First-principles data

1. wurtzite GaN (space group P63mc), Al on Ga's site next to a vacancy of Ga, charge 0, spin 3/2, about Cs symmetry, nucleus: N with 1 Al at 1.87 Å and 2 Ga at 1.92 Å, 3.51 Å from the atom with the most spin: DD-PBE0 on HSE06 geometries ¹⁴N Fermi contact hyperfine constant 10.4 MHz, ¹⁴N dipolar HFCC A_dip (A∥ = A_iso + 2A_dip) 9.30 MHz, e²Qq/h (¹⁴N) 2.79 MHz, Voronoi spin population of the atom 0.598 electrons
2. aluminum nitride (AlN), silicon atom occupying an aluminum lattice site, charge 0, spin 1/2, about Cs symmetry, nucleus: N with 1 Si at 1.80 Å and 3 Al at 1.90 to 1.94 Å, 1.8 Å from the atom with the most spin, mean of 2 alike: r²SCAN on HSE06 geometries (remark: this charge is never the stable one; in a test radical the isotropic part was over 25% off the all-electron value) ¹⁴N Fermi contact hyperfine constant 49.9 MHz, ¹⁴N dipolar HFCC A_dip (A∥ = A_iso + 2A_dip) 2.37 MHz
3. Si2N2O (space group Cmc21), C on N's site, charge 0, spin 1/2, about C1 symmetry, nucleus: N with 3 Si at 1.72 to 1.73 Å, 2.82 Å from the atom with the most spin: r²SCAN on HSE06 geometries (remark: in a test radical the isotropic part was over 25% off the all-electron value) ¹⁴N Fermi contact hyperfine constant 8.08 MHz, ¹⁴N dipolar HFCC A_dip (A∥ = A_iso + 2A_dip) 1.87 MHz
4. beta-silicon nitride, vacant nitrogen site next to a germanium atom occupying a silicon lattice site, charge -2, spin 1/2, on the N site with 3 Si at a mean 1.74 Å, about Cs symmetry, nucleus: N with 3 Si at 1.71 to 1.75 Å, 4.63 Å from the atom with the most spin, mean of 2 alike: PBEsol on HSE06 geometries ¹⁴N Fermi contact hyperfine constant 2.72 MHz, ¹⁴N dipolar HFCC A_dip (A∥ = A_iso + 2A_dip) 0.20 MHz, e²Qq/h (¹⁴N) -1.98 MHz, Voronoi spin population of the atom 0.006 electrons
5. h-BN (space group P63/mmc), vacancy of B, at the measured lattice, charge -2, spin 1/2, about Cs symmetry, nucleus: N with 2 B at 1.39 to 1.40 Å, with the most spin, mean of 2 alike: r²SCAN on HSE06 geometries (remark: in a test radical the isotropic part was over 25% off the all-electron value) ¹⁴N Fermi contact hyperfine constant 104 MHz, ¹⁴N dipolar HFCC A_dip (A∥ = A_iso + 2A_dip) 22.0 MHz